We ran r2SCAN+rVV10 on the band of the Si-O stretch of OH bonded to Si (2 modes per cell) at the reacting site before the step O-H* + SiMe3(NMe2) → O-SiMe3* + HNMe2 on β-Si3N4(0001) surface terminated with 6.0 OH and 6.0 NH per nm² (cell covering 1.5 square nanometres) (remark: such values missed their lab check in r2SCAN+rVV10) and found that its intensity-weighted mean harmonic frequency is 920 1/cm and its harmonic frequency with H replaced by D is 918 1/cm.
We ran r2SCAN+rVV10 on lanthanum-doped monoclinic Hf0.5Zr0.5O2, S.G. P21/c, 6.25% cation-site doping, O-site vacancies 1.56% compensating and 3.12% uncompensated (stress-free, Hf15Zr15La2O61 SQS supercell, one configuration) (remark: not checked against measurements) and found that its relative energy with respect to the ferroelectric Pca2_1 phase is -6.9 meV per formula unit.
When vacancy-mediated migration of Sn in Ni2Al3 (P-3m1, #164) (Sn_Ni + V_Ni start, lowest-energy pair with Sn on the Al site, rich limits from the elemental phases or spontaneous vacancy formation, competing phases ignored) is calculated with optB86b-vdW on r2SCAN geometries (remark: the same calculation in r2SCAN missed its lab check; an upper bound; diffusion in real samples may be far faster), the Q with thermal equilibrium vacancies (Ni-rich limit) is 3.24 eV and the Q with thermal equilibrium vacancies (Al-rich limit) is 1.70 eV.
We ran PBEsol on the band of the torsion of OH bonded to Si (mixed with the bend of OH bonded to Hf; the lower in wavenumber of 2 such; one mode per cell) at the reacting site after the step Hf-O-H* + GaMe3 → Hf-O-GaMe2* + CH4 (earlier: HfCl4 binds at O-H and loses Cl as HCl, then H2O replaces the grafted group's Cl with OH, releasing HCl (three times)) on alpha-cristobalite SiO2 (101) surface carrying 4.9 × 10¹⁴ single silanols/cm² (cell covering 1.6 square nanometres) (remark: such values missed their lab check in r2SCAN+rVV10; the product may have lower forms) and found that its harmonic frequency is 853 1/cm.
When Hf migration by the vacancy mechanism in VN (P-6m2) (on V's site, paired with a vacancy of V) is calculated with r2SCAN (remark: a structure wasn't relaxed in its final electronic state), the QTAIM charge of Hf in the ground-state configuration is 2.03 e, the magnetic moment of Hf in the lowest-energy state is 0 μ_B, the ground-state relaxation volume is 4.9 Å³ and the minimum Hf-N distance in the ground state is 2.09 Å.
We ran HSE06 on r2SCAN geometries on a Ga atom (bonded to 4 O; 3.17 Å from the defect) at interstitial H (charge -1; as H on metal; nearest metals Ga at 1.7 Å, Ga at 1.8 Å, Ga at 2.7 Å, Ga at 3.2 Å and Ga at 3.2 Å) in amorphous In-Ga-O with In:Ga = 1:5 (remark: such values missed their lab check; a learned potential made the glass; usually not the lowest form at this charge) and found that its ⁷¹Ga quadrupole coupling C_Q (eQV_zz/h) is -23.7 MHz.
When the gas-phase protolysis MoO(NH2)2Cl2 + NH3 → MoO(NH2)3Cl + HCl is calculated with ωB97M-V//ωB97X-D3(BJ) (remark: this method missed its lab check on activation energies; a lower saddle may exist), the H(TS) − ΣH(isolated starting reactants) at 298 K for step 2 of 2 on the singlet path is 38.4 kJ/mol.
We ran rev-vdW-DF2 on Rh(CH2CHCH2)3 on I/Rh(111) at an I precoverage of 3.8 atoms/nm² (1.57 nm² of surface per periodic cell) and found that its net adsorbate charge (Bader partitioning of the electron density) is 0.21 e, its adsorption-induced work function change is -0.79 eV and its largest harmonic frequency of the adsorbed species is 3125 1/cm.